With r2SCAN, we obtain for Mn3Zn (space group Cmcm) a net magnetization of 0.95 μ_B/atom.
Calculations on Cu8Al4CrGeO14 (space group Cm) with r2SCAN+U yield a net magnetization of 0.00 μ_B/atom.
With r2SCAN, we obtain for BaGe2NbN5 (space group P212121) a net magnetization of 0.00 μ_B/atom.
Calculations on vanadium(II) oxide (VO) (space group P-6m2) with r2SCAN+U yield a net magnetization of 0.00 μ_B/atom.
Calculations on BiCrGeO5 (space group Fmm2) with r2SCAN+U+rVV10 yield a net magnetization of 0.00 μ_B/atom.
Calculations on La2BiS5 (space group Pbam) with r2SCAN+rVV10 yield a net magnetization of 0.00 μ_B/atom.
Calculations on Li6MgNiCr6O14 (space group R-3) with r2SCAN+U (remark: the magnetic order is undecided) yield a net magnetization of 0.07 μ_B/atom.
With r2SCAN+U, we obtain for Mg3RuO5 (space group Cmme) a net magnetization of 0.00 μ_B/atom.
With r2SCAN+U, we obtain for CuMgCoO3 (space group Cm) (remark: the magnetic order is undecided) a net magnetization of 0.33 μ_B/atom.
With PBEsol, we obtain for NiPdAu3 (space group Cm) a net magnetization of 0.00 μ_B/atom.
With r2SCAN+rVV10, we obtain for YBiCo2Se5 (space group Cmcm) a net magnetization of 0.00 μ_B/atom.
Calculations on Cs5Bi3Br10F4 (space group Fm-3m) with HSEsol yield a net magnetization of 0.00 μ_B/atom.
With r2SCAN, we obtain for NaYIrH6 (space group F-43m) a net magnetization of 0.00 μ_B/atom.
With r2SCAN+rVV10, we obtain for CuSn2O3 (space group P21/m) a net magnetization of 0.00 μ_B/atom.
With r2SCAN+U, we obtain for SrNi2O4 (space group P21/m) a net magnetization of 0.00 μ_B/atom.
With r2SCAN, we obtain for Sr2Ga3Si4 (space group Cm) a net magnetization of 0.00 μ_B/atom.
Calculations on PdGa2Se4 (space group Fd-3m) with r2SCAN+rVV10 yield a net magnetization of 0.00 μ_B/atom.
Calculations on Sc2IrO5 (space group C2/c) with r2SCAN yield a net magnetization of 0.00 μ_B/atom.
With r2SCAN, we obtain for TiAu6 (space group I4/mmm) a net magnetization of 0.00 μ_B/atom.
With r2SCAN+rVV10, we obtain for Ag2ZnPtS4 (space group P1) a net magnetization of 0.00 μ_B/atom.
With r2SCAN+rVV10, we obtain for DyAl2PBr6 (space group Cmcm) (remark: 4f moments left out) a net magnetization of 0.00 μ_B/atom.
With r2SCAN, we obtain for Ba2Nb2O5 (space group Cmmm) a net magnetization of 0.00 μ_B/atom.
Calculations on NbWB2 (space group I41md) with r2SCAN yield a net magnetization of 0.00 μ_B/atom.
With r2SCAN+rVV10, we obtain for BeAs2O6 (space group C2) a net magnetization of 0.00 μ_B/atom.